Computed values

- cobaltous chloride, ultrathin sheet, +1.2% biaxial strain in its plane: PET-OMat-S (machine-learned potential) minimum optical phonon frequency ω$_{min}$ at the Γ point (imaginary modes negative) 142.3 cm⁻¹